1. AgAuCuIn (space group P2₁/m), 2 + 2 superlattice: PBEsol formation energy -0.06 eV atom⁻¹
2. RhSnPb (space group Cmce), 1 + 1 superlattice: MACE-MPA-0 (machine-learned potential) cell volume per atom 22.3 A^3/atom
3. AgPRb₂ (space group Cmcm): PBEsol cell volume per atom 30.2 A^3/atom
4. As₂Ru₃ (space group P-3m1): HSE06 theoretical bandgap energy 0.00 eV